DFT results

With r²SCAN, we obtain for Pr7Pt3 intermetallic in P63mc, No. 186 an energy of formation of -0.79 eV per atom.
Calculations on Ti3Pt in Pm-3n with r²SCAN yield an energy of formation of -0.69 eV per atom.
With r²SCAN, we obtain for KPt2 intermetallic in Fd-3m, No. 227 an energy of formation of -0.28 eV per atom.
Calculations on Sc3Ir2 intermetallic in I4/mmm, No. 139 with r²SCAN yield an energy of formation of -0.91 eV per atom.